Calculated properties

| formula | symmetry | case | functional | density of states within about 0.4 eV of the Fermi level [states/eV per atom] |
|---|---|---|---|---|
| CaNi6As4 | P-6m2 | zinc-on-nickel substitution (Zn_Ni) (11-fold site), 1 out of 18 | rMS-RPBEl | 0.554 |
| güggenite (MgCu2O3) | - | aluminum-on-magnesium substitution (Al_Mg), 1 out of 8 | r²SCAN+SOC | 0.398 |